* interstitial O at the coincidence interface of NiAl(110) with N-terminated wurtzite AlN(000-1), most stable interstitial site that displaces no host atom, one solute atom per 0.93 nm², matched at 8:11 surface cells, rotated by 12.4°, AlN strained by 3.7% and -2.7%: r2SCAN (remark: not checked against measurements; an idealized interface, with no sites tried inside the AlN) segregation energy from an interstitial site in bulk NiAl (negative if bound) -2.86 eV